First-principles data

Pr2Hf2O5S2 (space group I4/mmm)
functional: mBEEF
net magnetic moment: 0.36 μB per atom

KMn$_2$H$_7$ (space group Cmmm, no. 65)
functional: DFT (LDA)
net magnetic moment: 0.60 μB per atom